germanium(IV) sulfide (space group I-42d), -1.5% uniaxial strain along [001] by SCAN → computed bandgap energy 3.01 eV [expt.: unstrained GeS2 (phase not stated): band gap 3.4 eV]
K2Ga3 (space group I4/mmm) by evGW0@r²SCAN → computed bandgap energy 0.74 eV